Computed values

Q: What does r2SCAN meta-GGA give for Rh on the Ir site in Y2Ir3Zn in R-3m, no. 166 (1 of 12 replaced)?
A: The near-Fermi-level density of states (DOS, window half-width ≈ 0.4 eV) is 0.656 states/eV per atom.

Task: estimate the r2SCAN meta-GGA result for Si on the N site (6-fold site) in ZnHfN2 in P3m1, no. 156 (1 of 18 replaced).
Answer: net spin magnetic moment per cell 1 μB and maximum local spin moment 0.265 μB

Q: What does GGA-PBEsol give for the (100) face of CaIr2GaSi in P4/nmm, no. 129 (8.2 Å thick film)?
A: The near-Fermi-level density of states (DOS, window half-width ≈ 0.2 eV) is 0.445 states/eV per atom.

Q: What does r2SCAN meta-GGA give for Ga on the Sn site in PbSnS2 in P-1, no. 2 (1 of 8 replaced) (remark: doubtful: the cells may differ in a second way, such as a distortion that only some of them made, so their differences needn't come from the stated change)?
A: The unit-cell edge length a is 4.171 Å, the b lattice parameter is 7.210 Å, the lattice parameter c is 7.216 Å, the average nearest-neighbor distance at the 6-coordinate dopant site is 2.980 Å and the lattice volume change on a per-atom basis is -0.432 %.

Task: estimate the r2SCAN meta-GGA result for a neutral Br-on-Ca antisite in potassium calcium bromide in R-3, no. 148 (30-atom supercell, referenced to the pure elements).
Answer: energy of formation 8.79 eV

Task: estimate the r2SCAN meta-GGA result for Sb substituting for Sn in HfPd9Sn2 in P4/mmm (1 in 4).
Answer: near-Fermi-level density of states (DOS, window half-width ≈ 0.4 eV) 0.259 states/eV per atom

Q: What does r2SCAN meta-GGA give for BaSrGe2N4 in I-4?
A: The hole effective mass (harmonic mean over directions) is 1.026 mₑ, the Voigt–Reuss–Hill shear modulus is 54.04 GPa, the isotropic Young's modulus in the Voigt–Reuss–Hill (VRH) scheme is 140.7 GPa, the C11 is 246.9 GPa, the C12 is 74.52 GPa and the C13 is 90.01 GPa.

Task: estimate the r2SCAN meta-GGA result for neutral interstitial O in Ba2PdCuP2 in P-6m2, no. 187 (24-atom supercell, referenced to the pure elements).
Answer: energy of formation -3.11 eV

Q: What does vdW-DF2 give for Ca2Rh2SnSiN2 in P21/m?
A: The near-Fermi-level density of states (DOS, window half-width ≈ 0.4 eV) is 0.248 states/eV per atom.

Task: estimate the GGA-PBEsol result for Mg7AlPt4 in Imma, no. 74 (pair in the far arrangement).
Answer: near-Fermi-level density of states (DOS, window half-width ≈ 0.4 eV) 0.331 states/eV per atom

Task: estimate the DFT-LDA result for the (100) face of Cs3H2F in I4/mmm, no. 139 (6.5 Å thick film).
Answer: electron affinity χ 0.84 eV

Task: estimate the MS0 result for the (010) face of Ir5RhAl6 in Cmmm, no. 65 (12.7 Å thick film).
Answer: work function φ 5.16 eV

Task: estimate the r2SCAN+rVV10 result for Ti3NbS8 in P-3m1.
Answer: calculated band gap E_g 0.00 eV

Task: estimate the r2SCAN meta-GGA result for Rh3Cu2Ag2 in Cmcm, no. 63.
Answer: near-Fermi-level density of states (DOS, window half-width ≈ 0.4 eV) 0.816 states/eV per atom, spin polarization near the Fermi level -15.61 %, maximum local spin moment 0.712 μB and E_mix (ref. Rh3Cu4 and Rh3Ag4, both I4/mmm) 51.31 meV/atom

Task: estimate the GGA-PBEsol result for Ti2IrRh5 in I4/mmm, no. 139.
Answer: E_form -0.66 eV atom⁻¹

Q: What does PBEsol+DMFT give for Li2RuBr6 in R-3, no. 148?
A: The maximum long-time d-shell magnetic moment in the paramagnetic phase is 1.762 μB and the largest equal-time local magnetic moment of any d shell is 2.155 μB.